Simulation summary

HSE06 on r²SCAN geometries run on amorphous InGaZnO_x (In/Ga/Zn molar ratio 3/1/1), O atom (bonded to 1 In and 3 Zn; 3.80 Å from the defect) at an O vacancy holding one H (charge +1; as H on metal; the missing O was bonded to 2 In and 1 Zn; nearest metals In at 1.8 Å, Zn at 1.9 Å, In at 2.1 Å, In at 3.3 Å and Zn at 3.4 Å) (remark: such values missed their lab check; a learned potential made the glass; includes a lasting rearrangement of the glass; the sign means little, as η is near 1) finished: ¹⁷O quadrupolar coupling constant C_Q = 2.72 MHz
ωB97M-V//ωB97X-D3(BJ) run on the gas-phase dissociative ionization e⁻ + Ta(CF3)F4 → Ta(CF3)F3⁺ (rearranged) + F + 2 e⁻ (remark: not checked against measurements) finished: Eth (thermochemical, 0 K) = 12.64 eV
r²SCAN+rVV10 run on initially bare monoclinic HfO2(-111), after adsorbing 1.5 HCl per nm², 1.31 nm² cell (remark: from a provisional projection) finished: initial mean ICOHP of intact O–Hf backbonds, surface O later bonded to 1 added H = -7.00 eV, average O-Hf back-bond ICOHP after surface modification (unbroken bonds, surface O with 1 added H) = -4.30 eV
DFT-HSE06 run on wurtzite InN, Zn_In defect (remark: an unsure finite-size correction; this method missed its lab check on levels) finished: zero-phonon energy for electron capture at a centre of charge 0 = 0.40 eV, relaxation energy for electron capture in charge state 0 = 0.85 eV, avg. phonon energy (e⁻ capture at q = 0) = 29 meV, lower limit on the Huang–Rhys factor for electron capture by a center of charge 0 = 29.1, classical energy barrier to non-radiative electron capture by the defect in charge state 0 = 0.06 eV
LAK on r²SCAN geometries run on a-InZnO (In:Zn = 1:3), O atom (bonded to 1 In and 3 Zn; 2.84 Å from the defect) at an O vacancy holding two H (charge 0; as two H on metals; the missing O was bonded to 1 In and 3 Zn; nearest metals Zn at 1.9 Å, Zn at 2.1 Å, Zn at 2.2 Å, In at 2.3 Å and Zn at 3.0 Å) (remark: such values missed their lab check; a learned potential made the glass) finished: ¹⁷O quadrupolar coupling constant C_Q = -2.19 MHz
r²SCAN+rVV10 run on AlMe2Cl adsorbed on bare Ge(111), with adatoms and rest atoms (2×2), coverage 0.60 per nm², intact finished: deformation energy of the surface = 0.15 eV, adsorbate distortion energy = 0.49 eV, interaction energy between the distorted adsorbate and distorted surface = -1.78 eV, non-local van der Waals contribution to the adsorption energy = -0.30 eV
r²SCAN + Boltzmann transport with electron-phonon scattering run on orthorhombic LaSn [Cmcm], axis convention c < a < b (remark: this method missed its lab check) finished: phonon-limited electrical resistivity along a at 295 K = 191 uOhm cm, ρph along the b axis at 295 K = 82.7 uOhm cm, electron-phonon resistivity at 295 K along [001] = 33.9 uOhm cm, phonon-limited resistivity 3/Tr(σ) at 295 K = 64.1 uOhm cm, electron mean free path at 295 K, ρλ/ρph = 4.08 nm
r²SCAN molecular dynamics run on adsorbate-free buckled-dimer Si(100)-p(2×2) surface, one impact of a neutral 50 eV Ar atom, incident at 55° from the normal, on a line that passes 0.80 Å from Si at the top and 1.31 Å from Si 1.4 Å below the top, slab at 0 K, depths below the host's highest atom, negative above it (remark: one trajectory, not a mean) finished: E_kin of the slab at 23.5 fs = 19.34 eV, E_kin of the slab at 30.1 fs = 22.55 eV, E_kin of the slab at 49 fs = 13.84 eV, E_kin of the slab at 68.2 fs = 18.47 eV, E_kin of the slab at 93.7 fs = 8.76 eV, E_kin of the slab at 112.8 fs = 6.28 eV
DFT-r2SCAN run on Th segregated at the Σ9 (221)[1-10] symmetric tilt grain boundary in fcc Ir, 1 solute atom per 0.89 nm² (remark: this method missed its lab check) finished: solute binding energy at the most stable site relative to a substitutional site in bulk Ir, negative if bound = -2.37 eV
scalar-relativistic LDA run on neutral Mn atom interacting with a neutral Fe atom in vacuum, lowest state found, impact parameter b = 0, vs. Ecm (remark: not checked against measurements) finished: minimum interatomic separation R_min in a collision at 1 eV = 1.404 Å, minimum interatomic separation R_min in a collision at 3 eV = 1.342 Å, minimum interatomic separation R_min in a collision at 10 eV = 1.224 Å, minimum interatomic separation R_min in a collision at 30 eV = 1.079 Å, minimum interatomic separation R_min in a collision at 100 eV = 0.885 Å, minimum interatomic separation R_min in a collision at 300 eV = 0.694 Å
rev-vdW-DF2 run on Ti adatom at the S surface of suspended single-layer Janus 2H-WSSe (remark: such values missed their lab check) finished: (1+/2+) charge transition level above the VBM = -0.08 eV, (1+/2+) charge transition level below the CBM = 1.83 eV, defect level ε(+2/+1) with respect to the vacuum level = -5.72 eV, (0/1+) charge transition level above the VBM = 0.16 eV, (0/1+) charge transition level below the CBM = 1.59 eV, defect level ε(+1/0) with respect to the vacuum level = -5.48 eV
DFT-HSE06 run on O-vacancy center near the dielectric/semiconductor interface of HfO2/SiO2/s-Si0.75Ge0.25(001) (strained to Si), 0.1 Å into the amorphous SiO2 from interface 1, the upper (001) face of Si0.75Ge0.25 against SiO2, at a site bonded to 2 Si (remark: one site in one model; one charge is only metastable; this method missed its lab check) finished: energy of the 0/-1 transition level relative to the valence-band edge of Si0.75Ge0.25 = 2.83 eV, distance below the Si0.75Ge0.25 CBM of the Fermi level at which charge states 0 and -1 have equal formation energy = -1.91 eV, 0/-1 trap level above the valence band edge of amorphous SiO2 = 7.04 eV, trap level (0/-1) below EC of a-SiO2 = 0.44 eV, 0/-1 trap level above the valence band edge of amorphous HfO2 = 6.28 eV, trap level (0/-1) below EC of a-HfO2 = -0.72 eV
DFT-r2SCAN run on Ge dangling bond bonded to two Si atoms and one Ge atom near the interface between SiO2 and fully relaxed Si0.5Ge0.5(001), depth in Si0.5Ge0.5 = 1.4 Å, relative to interface 1 (remark: one site in one model; shallow levels aren't counted) finished: lowest-energy charge state with the Fermi level at the Si0.5Ge0.5 valence band edge = 0.00 e, stable charge state at the CBM of Si0.5Ge0.5 = -1 e
harmonic transition-state theory on r²SCAN+rVV10//rev-vdW-DF2 run on reaction Rh(acac)(CO)2* + O* → Rh(CO)2* + CH3C(O)2CHC(CH3)O* on Rh(111) precovered with 7.6 O per nm², 1.57 nm² cell, acac: acetylacetonate (remark: the same calculation in rev-vdW-DF2 missed its lab check on clean surfaces' barriers; the layer rearranges into a higher form than its reference, and a lower one may exist; the search may have missed a lower arrangement of the layer; the barrier may be too low, as DFT didn't follow the whole path; DFT didn't follow the whole path; the slab's lower magnetic state isn't used; may be too fast, as any rise to the separated fragments isn't counted) finished: log10 of the forward rate constant in site⁻¹ s⁻¹ at 200 °C and unit coverages = -10.7, log10 of the forward rate constant in site⁻¹ s⁻¹ at 300 °C and unit coverages = -6.5, log10 of the forward rate constant in site⁻¹ s⁻¹ at 400 °C and unit coverages = -3.5
r²SCAN on r²SCAN+rVV10 geometries run on amorphous InGaZnO4 with 6.9 OH per nm², In atom (in C2H7InNO; bonded to O and N, and to 2 O of the surface) of the adsorbed product of the step O-In(NMe2)2* + H2O → O-In(NMe2)(OH)* + HNMe2 (earlier: In(NMe2)3 monomer binds at O-H and loses NMe2 as HNMe2), coverage 0.86 per nm² (remark: one small patch, and a learned potential made the glass; the surface is metastable, as it has a lower form; the product may have lower forms) finished: ground-state QTAIM charge of In = 1.79 e, final-state Bader charge of In, including the core-hole charge = 2.19 e, ΔN_Bader of the adsorbate (core-hole state minus ground state, overestimates charge transfer) = 0.34
ωB97M-V/SMD//B3LYP-D4 run on first transition state in the aqueous cleavage of the Si-Si bond of Si(OSiH3)3-SiH3 (a cluster model of silicon under its native oxide) by HF, 3 further explicit waters, etchant at 1 mol/L, associative path; at this point: Si-F forms and 2 H transfers finished: Si-Si Wiberg bond order (bond to the leaving group) = 0.89, IAO partial charge of the central Si = 1.50 e, charge of the departing Si atom in the intrinsic atomic orbital basis = 0.32 e, WBI(Si–F, forming) = 0.31
DFT-r2SCAN run on cubic BN [F-43m], Ru hopping between interstitial positions, path: the lowest for long-range travel, charge +1 (remark: a rival form or path lies close; not checked against measurements) finished: ΔP_min, lowest principal value of the transition-state elastic dipole tensor less the orientational average of the ground-state one (P > 0 for expansion) = -27.4 eV, middle principal value of the elastic dipole difference between the transition state and the orientational average of the ground state, positive for expansion = 2.1 eV, largest principal value of the saddle-point elastic dipole tensor relative to the orientationally averaged ground-state dipole tensor (positive for lattice expansion) = 13.7 eV
RPBE//rev-vdW-DF2 run on splitting of CHCHCHCCHCH* into co-products CHCHCHC* and C2H2* on the (10-11) face of ruthenium (remark: not checked against measurements) finished: reaction energy at infinite separation of the adsorbed species = -0.66 eV
DFT-r2SCAN run on wurtzite AlN with compensating vacancies on 4.17% of the cation sites and compensating vacancies on 4.17% of the N sites, stress-free, Al46N46 cell, single domain finished: elastic constant C11 = 349 GPa, elastic constant C12 = 128 GPa, elastic constant C13 = 96 GPa, elastic constant C33 = 307 GPa, elastic constant C44 = 105 GPa
TASK on r²SCAN+rVV10 geometries run on 2H-WS2 (P63/mmc) with As on 2.08% of the S sites (7.7×10²⁰ cm⁻³), bulk layered crystal, periodic array of neutral dopants, at the undoped r2SCAN+rVV10 lattice, no spin-orbit coupling (remark: the same calculation in HSE06 missed its lab check) finished: optical effective mass along c of the undoped host in the rigid-band approximation at the same hole concentration = 0.923 m₀, optical mass m*_opt normal to c (undoped host, rigid bands, same hole concentration) = 0.698 m₀
DFT-r2SCAN run on 4H-SiC [P63mc], Pt_i defect, lowest-energy configuration for each charge state (remark: not checked against measurements) finished: (1+/2+) charge transition level above the VBM = 0.35 eV, dε(+2/+1)/dP, referenced to the VBM = 0 meV/GPa, d(EC − ET)/dp, +2/+1 level = 2 meV/GPa
RPBE ΔSCF on r²SCAN+rVV10 geometries run on gaseous triethylphosphine (PEt3), P atom (bonded to 3 C), gas phase, single molecule finished: binding energy Eb of the phosphorus 2p3/2 level with respect to the vacuum level on a scale anchored to one measured peak = 135.30 eV, P 2p3/2 BE shift from P with 3 bonded H neighbors in PH3 vapor = -1.74 eV
ωB97M-V//ωB97X-D3(BJ) run on H⁻ formation from gas-phase BiH by electron attachment with loss of atomic Bi (remark: not checked against measurements) finished: Eth (thermochemical, 0 K) = 1.48 eV
transition-state theory on HSE06-D3(BJ)//r²SCAN+rVV10 run on Cu2O(100) slab with 5.6 bridge-bonded OH per nm² (native Cu oxide model), tricarbonyl(trimethylenemethane)ruthenium adsorbed on a full inhibitor layer of (dimethylamino)trimethylsilane (bound by SiMe3(NMe2) + H* → SiC3H9* + C2H7N; 2.8 per nm²), less one molecule per cell,, 1.43 nm² supercell, gas pressure 10 Pa (remark: not checked against measurements; with estimated vibrations) finished: log10 of the equilibrium site occupancy (fraction of sites) by the intact molecule at 250 °C, neglecting reactions = -6.6